{"compound": "V4Al5(11-3) surface", "space_group": "#12", "method": "r2SCAN meta-GGA", "vacuum work function [eV]": 4.41}
{"compound": "Ba3InO(211) surface", "space_group": "#221", "method": "r2SCAN meta-GGA", "vacuum work function [eV]": 2.23}
{"compound": "G-phase MnAl12(310) surface", "method": "r2SCAN meta-GGA", "vacuum work function [eV]": 4.17}
{"compound": "CaGaP(011) surface", "space_group": "#62", "method": "r2SCAN meta-GGA", "vacuum work function [eV]": 2.70}
{"compound": "Ni2Co3O8(001) surface", "space_group": "#12", "method": "r2SCAN meta-GGA", "vacuum work function [eV]": 5.36}
{"compound": "Ba5Pd3(130) surface", "space_group": "#12", "method": "r2SCAN meta-GGA", "vacuum work function [eV]": 2.23}
{"compound": "Hf2TiN2(011) surface", "space_group": "#71", "method": "r2SCAN meta-GGA", "vacuum work function [eV]": 3.41}
{"compound": "Lu5Ga3", "space_group": "P63/mcm", "system": "(10-12) surface", "method": "r2SCAN meta-GGA", "vacuum work function [eV]": 3.70}
{"compound": "Ti2ReOs(311) surface", "space_group": "#225", "method": "r2SCAN+rVV10", "vacuum work function [eV]": 4.01}
{"compound": "TiTaSe(001) surface", "space_group": "#129", "method": "r2SCAN+rVV10", "vacuum work function [eV]": 4.33}
{"compound": "ScSi2(105) surface", "space_group": "#141", "method": "r2SCAN meta-GGA", "vacuum work function [eV]": 4.26}
{"compound": "PrCuGe2(111) surface", "space_group": "#63", "method": "r2SCAN+rVV10", "vacuum work function [eV]": 3.69}